Calculated properties

When Cd3MgO6Zn2 (Cm) (+1.6% (001) biaxial strain, out-of-plane dimension fixed) is calculated with r2SCAN meta-GGA, the calculated band gap is 0.72 eV.
When L12 NbRu3 is calculated with GGA-PBEsol, the calculated band gap is 0.00 eV. When NbRu3 (phase not stated) is measured, the band gap is 0 eV (a metal, no gap).